In-Ga-Zn oxide (amorphous, 2:3:1 metal atomic ratio), interstitial H (charge -1; with two electrons trapped on metals)
functional: r²SCAN
remark: not checked against measurements; a learned potential made the glass; with the core hole its sign may differ; some sites may ionize in a larger cell; some sites aren't minima in HSE06; some sites include a lasting rearrangement of the glass; most sites are probably less stable than at charge +1
scatter (1σ) of the initial-state O 1s binding-energy shift (among 34 sites, each averaged over the O other than a hydroxyl's within 4 Å of the defect, relative to the same atoms without it): 0.10 eV